Task: estimate the DFT-r2SCAN result for a randomly mixed alloy of La3.75Zr1.25Si4 [P41212].
Answer: formation energy per atom -0.70 eV/atom

Q: What does DFT-r2SCAN give for the (102) surface of Ag2GaAlS4 [I-4] (ending in S over Ag2GaAlS2, from the bulk band edges)?
A: The electron affinity (EA) is 4.21 eV.

Q: What does r2SCAN+rVV10 give for the (10-1) surface of Ba2TiSe4 [P21/m] (ending in Ba over Se)?
A: The mean in-plane tensile surface stress is 0.1 N/m.

Task: estimate the r2SCAN+rVV10 result for the monoclinic Cr2TiTe4(100) surface [C2/m] (top layer half a layer of Ti, then Te).
Answer: surface energy γ 0.89 J m-2

Q: What does DFT-r2SCAN give for the rhombohedral NdAu3Al7(01-12) surface [R-3c] (top layer Au, then Al)?
A: The work function Φ is 3.97 eV.

Q: What does r2SCAN+rVV10 give for the monoclinic K2NdP2S7(10-2) surface [P21/c] (top layer K, then S, from the bulk band edges) (remark: 4f levels left out)?
A: The valence band maximum below the vacuum level is 5.25 eV.

Task: estimate the DFT-r2SCAN result for the (10-10) surface of Mn3Fe2Si3 [P63/mcm] (ending in Si over Fe).
Answer: surface energy γ 2.05 J m-2

Task: estimate the DFT-HSE06 result for La on Sn's site in rutile SnO2 [P42/mnm] (remark: further charges may be stable).
Answer: emission linewidth at 300 K for electron capture by the 0 charge state 0.71 eV

Task: estimate the r2SCAN+rVV10 result for monoclinic TlAg2RuBr8 [P2/m].
Answer: formation energy per atom -0.48 eV/atom

Task: estimate the r2SCAN+rVV10 result for GaTe [P63/mmc].
Answer: electron affinity of the monolayer 3.70 eV, vertical distance between the top and bottom atoms of a layer 4.94 Å, lattice strain on going from bulk to free-standing monolayer 0.0 %, centre-to-centre layer separation in the crystal 8.49 Å and nearest atom-pair distance across the interlayer gap 4.26 Å

Task: estimate the DFT-HSE06 result for an As-for-S substitution (As(S)) in tetragonal YPS4 [I41/acd] (site 32g at 0.09 0.11 0.0).
Answer: (+3/+1) charge transition level above the VBM 0.22 eV, (+3/+1) charge transition level below the CBM 2.99 eV, (+1/−1) charge transition level above the VBM 1.72 eV and (+1/−1) charge transition level below the CBM 1.49 eV

Q: What does r2SCAN+rVV10 give for orthorhombic KHg2(SO3)Cl3 [Cmc21]?
A: The interlayer binding energy without relaxation of the isolated layer is 61.7 meV Å⁻², the centre-to-centre layer separation in the crystal is 10.71 Å and the nearest atom-pair distance across the interlayer gap is 3.13 Å.